Computed values

1. Ca3Ag3BiP2 (calcium silver bismuth phosphide) (No. 174): DFT-LDA E_form -0.74 eV atom⁻¹
2. C7H5Cl2NO2 (P-1): RS-DDH calculated band gap Eg 4.95 eV
3. HfTiP (hafnium titanium phosphide) (No. 189), -1% uniaxial strain parallel to [11-20]: WC electronic density of states near the Fermi level (within about 0.2 eV) 0.871 states/eV per atom
4. Sr2CrTaO6 (P4/mbm), spins ferromagnetic: WC (remark: doubtful: it includes the strain energy of another functional's geometry) E_form -3.02 eV atom⁻¹